## Cu on the Ti sublattice at the Σ5 symmetric tilt grain boundary with (310) boundary plane and [001] tilt axis in rock-salt TiN, Ti substitutional site, 3.3 Å off the boundary plane, 1 solute/0.57 nm²
DFT-r2SCAN results
remark: not checked against measurements
bulk-to-segregation-site energy difference for the solute, substitutional in bulk TiN as reference (negative = exothermic segregation): -0.16 eV